Calculated properties

SiO2 (amorphous), one N2 molecule, at the migration bottleneck of one glass model, inside a ring with 9 Si and 9 O members, centred 2.23 Å from the nearest atom before gas insertion, tightest contact 2.60 Å from guest N to host O by transition-state theory on r²SCAN+rVV10 (remark: not checked against measurements; a learned potential made the glass; uncertain by an order of magnitude or more) => log10 of the permeability in mol/(m s Pa) (that cell's, dilute gas, 25 °C) -30.7, log10 of the permeability in mol/(m s Pa) (that cell's, dilute gas, 200 °C) -25.0, log10 of the permeability in mol/(m s Pa) (that cell's, dilute gas, 400 °C) -22.0, log10 of the permeability in mol/(m s Pa) (that cell's, dilute gas, 900 °C) -18.8
amorphous SiO2 (OH/Si = 1/6, modeled as Si36O75H6), one H2 molecule, bottleneck of the migration path in one cell (ring of 10 Si, 10 O), centred 1.65 Å from the nearest unperturbed host atom, with a shortest contact of 2.01 Å between H and H by transition-state theory on r²SCAN+rVV10 (remark: not checked against measurements; the glass is a bond-switching model; uncertain by an order of magnitude or more; a real film may be far more permeable) => log10 of the permeability in mol/(m s Pa) (that cell's, dilute gas, 25 °C) -21.7, log10 of the permeability in mol/(m s Pa) (that cell's, dilute gas, 200 °C) -18.5, log10 of the permeability in mol/(m s Pa) (that cell's, dilute gas, 400 °C) -16.8